Simulation summary

Ba2AuP (R3m) by DFT (PBEsol) (remark: doubtful) => mean clamped-ion dielectric constant 11.29, n∞ (orientational average) 3.361